First-principles data

r2SCAN+rVV10 gives Sn2SF2 (C2/m) an electron effective mass of 0.54 m₀.